compound; space group; theory; calculated minimum direct band gap [eV]; harmonic mean of the directional hole effective masses [m_e]
LiAg3ZrSe4; P-43m; DFT-HSE06; 2.645; 0.621